## OPb, neutral vacancy on the O sublattice in a sheet, 36-atom host supercell, O-rich regime
DFT-r2SCAN results
remark: doubtful: it includes the strain energy of another functional's geometry
E_f: 3.9 eV

## Si9Sn [Cm, #8], neutral vacancy on the Si sublattice (site 6 of 9), 30-atom host supercell, Si-rich regime
revTPSS results
remark: doubtful: it includes the strain energy of another functional's geometry
E_f: 3.2 eV

## As2Te3 [C2/m], neutral Te vacancy (site 2 of 3), 30-atom cell, As-rich
PET-OMat-S+D3(BJ) (machine-learned potential) results
E_f: 1.4 eV

## zeta′-Au5Sn, neutral vacancy on the Sn sublattice, 24-atom host supercell, Sn-rich regime
PET-OMAD-S (machine-learned potential) results
E_f: 1.1 eV